First-principles data

GaAgSeTe (space group I2_12_12_1, orthorhombic) by r2SCANh => calculated band gap 1.31 eV
AlCuRh2 (space group P4mm, tetragonal) by DFT-r2SCAN => ρ_0λ within the basal plane 6.417 10⁻¹⁶ Ω m², (ρλ)_c 31.95 10⁻¹⁶ Ω m²
HfCa6Se2S6 (space group Fm-3m, cubic) by TPSS => E_f -2.10 eV/atom
Zn3HgBeS3Te2 (space group Cm, monoclinic) by DFT-PBEsol => polycrystalline transverse sound velocity 2.245 km s⁻¹, θ_D from the mean sound velocity 265.4 K